DFT results

HISS predicts that a neutral Hf vacancy in HfSb2 [P4/nmm] (24-atom cell) has a near-Fermi-level density of states (DOS, window half-width ≈ 0.4 eV) of 0.363 states/eV per atom.
r²SCAN+rVV10 gives the (100) surface of SrPtAuSn2 [P4/nmm, #129] (9.4 Å film) a workfunction of 4.06 eV.
r²SCAN+D3(BJ) predicts that an ultrathin sheet of Nb2MoTe6 [C2/m, #12] (2 layers) has a near-Fermi-level density of states (DOS, window half-width ≈ 0.2 eV) of 0.310 states/eV per atom.
LDA gives TaAl6 [I4/mmm, #139] a near-Fermi-level density of states (DOS, window half-width ≈ 0.2 eV) of 0.366 states/eV per atom.
PBEsol predicts that Ge replacing Al in Hf3Ti3Al2 [Pmmm, #47] (1 in 8) has a near-Fermi-level density of states (DOS, window half-width ≈ 0.4 eV) of 1.002 states/eV per atom.
r2SCAN gives a neutral S monovacancy (next to 2 Co, 1 Cu and 1 Ni) in CuCoNiS4 [Imma, #74] (28-atom cell) an average outward displacement of the defect's nearest neighbors of 0.162 Å and a largest host-atom relaxation distance of 0.429 Å.
mBEEF predicts that the (100) surface of Na2CdGeO4 [I-4, #82] (12.8 Å film) has a conduction band minimum below the vacuum level of 4.24 eV.
r²SCAN+SOC predicts that Ta replacing Ti (site 2 of 2) in Ti4GaC2As [P-6m2, #187] (1 in 16) has a near-Fermi-level density of states (DOS, window half-width ≈ 0.4 eV) of 0.454 states/eV per atom.